Calculated properties

- NaHgPO$_{4}$ (Cmcm, orthorhombic), silicon-on-phosphorus substitution (SiP), 1 in 4: r2SCAN+D3(BJ) substitution energy 1.61 eV
- Ca$_{2}$In$_{3}$ (Fdd2, orthorhombic), magnesium-on-indium substitution (MgIn) (site 1 of 2), 1 in 18: PET-MAD-S 1.6 (machine-learned potential) substitution energy 0.54 eV
- CrB-type SrGe (Cmcm), Ca substituting for Sr, 1 in 16: DFT-r2SCAN substitution energy 0.04 eV
- 2H-ScCuO$_{2}$, silicon-on-oxygen substitution (SiO), 1 in 16: DFT-PBEsol substitution energy 6.82 eV
- RbYIn$_{2}$Cl$_{6}$ (R3, rhombohedral), sulfur-on-chlorine substitution (SCl) (site 2 of 2), 1 in 24: DFT-PBEsol substitution energy 1.97 eV
- CuHg2GaS4 (I-4), Al substituting for Hg (site 1 of 2), 1 in 8: DFT-r2SCAN substitution energy -1.21 eV
- Ti$_{3}$Al (P6$_{3}$/mmc, hexagonal), silver-on-aluminum substitution (AgAl), 1 in 6: mBEEF substitution energy 1.48 eV
- Mg$_{2}$TiGa (P4/mmm, tetragonal), molybdenum-on-titanium substitution (MoTi), 1 in 8: DFT-r2SCAN substitution energy 0.87 eV